Calculated properties

| crystal | symmetry | method | remark | highest zone-center phonon [cm-1] |
|---|---|---|---|---|
| SrScPt2Ga2 | P-3m1, no. 164 | SevenNet-l3i5 (machine-learned potential) | without LO-TO splitting | 202 |
| TiRu6Si5 | Cmmm, no. 65 | GGA-PBEsol | without LO-TO splitting | 460 |
| Li3CuCl4 | R3m, no. 160 | PET-MAD-S 1.6+D3(BJ) (machine-learned potential) | without LO-TO splitting | 423 |
| ZnAlPSe | R3m | MACE-MPA-0 (machine-learned potential) | without LO-TO splitting | 411 |
| ordered CaSi0.25Ge0.75 | Cm, no. 8 | SevenNet-l3i5 (machine-learned potential) | without LO-TO splitting | 258 |
| ordered Zr0.75Ti0.25Se2 | P-43m, no. 215 | GGA-PBEsol | without LO-TO splitting | 256 |
| ZrTaSTe3 | P3m1, no. 156 | HSE06+D3(BJ) | without LO-TO splitting | 320 |
| NiGa3 | P42/mnm, no. 136 | PET-OMat-S (machine-learned potential) | without LO-TO splitting | 281 |
| BaMgBiTaO6 | F-43m, no. 216 | MACE-MPA-0 (machine-learned potential) | without LO-TO splitting | 786 |
| BeTl2SiTe4 | Fmm2, no. 42 | PET-OMat-S (machine-learned potential) | without LO-TO splitting | 426 |
| Y4InGaN2 | P-6m2, no. 187 | MACE-MPA-0 (machine-learned potential) | without LO-TO splitting | 305 |
| C12H12N2Te2 | P-1, no. 2 | PET-OMat-S+D3(BJ) (machine-learned potential) | without LO-TO splitting | 3132 |
| Ta6VRu | I4/mmm, no. 139 | PET-MAD-S 1.6 (machine-learned potential) | without LO-TO splitting | 228 |
| CaCuBi | P63mc, no. 186 | SOGGA | without LO-TO splitting | 229 |
| Na2InH5 | P4/mmm | r²SCAN | without LO-TO splitting | 1769 |
| Cd2Pb4Se3S3 | P1, no. 1 | PET-OMAD-S (machine-learned potential) | without LO-TO splitting | 212 |